Simulation summary

Crystal & Symmetry & System & Theory & Remark & Result \\
\hline
Cl on O's site in amorphous In2O3 & - & at an O site originally bonded to In at 2.05 Å, In at 2.11 Å, In at 2.20 Å, In at 2.23 Å, Fermi level at the conduction band minimum, against ½Cl2 and ½O2 & DD-PBE0 & a learned potential made the glass; not checked against measurements; one site in one model & defect formation energy, q = +1 2.30 eV \\
amorphous multicomponent oxide with In, Ga and Zn cations in a mole ratio of 2:2:1 & - & O atom (bonded to 1 In, 2 Ga and 1 Zn; 3.84 Å from the defect) at interstitial H (charge -1; as H on metal; nearest metals In at 1.9 Å, In at 2.0 Å, Ga at 2.8 Å, Ga at 3.0 Å and In at 3.3 Å) & LAK on r²SCAN geometries & such values missed their lab check; a learned potential made the glass; usually not the lowest form at this charge & ¹⁷O QCC (C_Q) 2.99 MHz \\
β-silicon nitride & P6$_{3}$/m & O at the N position next to a N vacancy, charge -1, spin 1/2, on the N site with 3 Si at a mean 1.73 Å and the N site with 3 Si at a mean 1.74 Å, about Cs symmetry, nucleus: Si with 3 N at 1.73 to 1.78 Å and 1 Si at 2.33 Å, 2.33 Å from the atom with the most spin, mean of 2 alike & HSE06 & the isotropic part lacks core polarization & smallest-magnitude principal value of the ²⁹Si hyperfine tensor 28.4 MHz; middle principal silicon-29 HFC value by magnitude 34.6 MHz; largest-magnitude principal value of the ²⁹Si hyperfine tensor 40.0 MHz \\
low-density amorphous InGaZnO$_{4}$ (5.24 g/cm³) & - & O atom (bonded to 1 In and 2 Ga at 1.85 to 2.08 Å), melt-quench model no. 3, without defects & r2SCAN & such values missed their lab check; a learned potential made the glass & ¹⁷O QCC (C_Q) 6.12 MHz; EFG asymmetry parameter η 0.26 \\